Calculated properties

1. bcc W Σ5 (310)[001] symmetrical tilt grain boundary with Si impurity, most stable site, one solute atom per 0.79 nm²: r2SCAN shortest Si-W distance from the solute 2.37 Å, Bader charge of the Si solute -0.67 e, Voronoi volume of the Si solute 12.4 Å³
2. monoclinic hafnia (P2$_1$/c), $\mathrm{Mg_{Hf}}$, charge -2: r2SCAN distance from Mg to O (the 4th nearest O) 2.18 Å, stretching force constant between Mg and O (the 4th nearest O) -0.2 eV/Å², distance from Mg to O (the 5th nearest O) 2.24 Å, stretching force constant between Mg and O (the 5th nearest O) -0.9 eV/Å², distance from Mg to O (the 6th nearest O) 2.26 Å, stretching force constant between Mg and O (the 6th nearest O) -0.9 eV/Å²
3. Cu (Fm-3m), Mo on Cu's site at the top of the slip by 1/2[1-10] on (110): r2SCAN Bader charge of Mo (on the site nearest the fault plane) 0.60 e, distance from Mo to its nearest atom (on the site nearest the fault plane) 2.413 Å, Bader charge of Mo (far from the fault) 0.56 e, distance from Mo to its nearest atom (far from the fault) 2.564 Å, relaxation volume (far from the fault) 5.5 Å³
4. α-quartz silicon dioxide, $\mathrm{Vac_{Si}}$, net spin 0 μB at charge 0 and 1 μB at charge -1, in a metastable form at charge -1: r2SCAN (remark: a lower electronic state was found; one charge is never the lowest (negative U); one vibration describes it poorly; such barriers missed their lab check, and real ones can be far lower) classical capture barrier from the configuration-coordinate curves (hole capture at charge -1) 0.11 eV
5. gaseous RuO2, name: ruthenium dioxide: CCSD(T)//ωB97X-D3(BJ) vertical ionization energy 9.96 eV
6. the reaction SiCl3* → SiCl2* + Cl* on Si-terminated TiSi(210) (axes b < c < a): harmonic transition-state theory on optB88-vdW//rev-vdW-DF2 (remark: the same calculation in rev-vdW-DF2 missed its lab check on barriers) log10 of the forward rate constant in s⁻¹ (200 °C) 11.8, log10 of the forward rate constant in s⁻¹ (300 °C) 12.0, log10 of the forward rate constant in s⁻¹ (400 °C) 12.1, log10 of the backward rate constant in s⁻¹ (300 °C, per site at unit coverages) 10.3
7. amorphous InGaZnO4, In atom (bonded to 5 O; to 6 O without the defect; 2.22 Å from the defect) at an O vacancy (charge +2; the missing O was bonded to 3 In and 1 Ga; nearest metals In at 2.2 Å, Ga at 2.2 Å, In at 2.4 Å, In at 2.9 Å and Zn at 3.5 Å): HSE06 on r²SCAN geometries (remark: such values missed their lab check, which had only other elements; a learned potential made the glass) quadrupole coupling C_Q of ¹¹⁵In 195 MHz
8. gas-phase dissociative electron attachment e⁻ + SiH(OEt)3 → Si(OEt)3⁻ + H: B2GP-PLYP-D3(BJ)//ωB97X-D3(BJ) (remark: not checked against measurements) thermochemical threshold energy at 0 K 2.70 eV